We ran MACE-MPA-0 (machine-learned potential) on rhombohedral Hf1 Mn2 O6 Sn1 (space group R3, No. 146) and found that its volume is 12.6 Å³/atom.
We ran SevenNet-l3i5+D3(BJ) (machine-learned potential) on trigonal Bi1 Sb1 Te2 (space group P3m1, No. 156) and found that its volume is 32.5 Å³/atom.
When TaNb2CN2 (space group C2) (+1.2% biaxial strain in the (100) plane) is calculated with PET-OMat-S (machine-learned potential), the volume is 11.4 Å³/atom.
We ran GGA-PBE on orthorhombic Ag1 Mo1 (space group Cmmm, No. 65) (under uniaxial strain of +1.2% in the [100] direction) and found that its volume is 16.6 Å³/atom.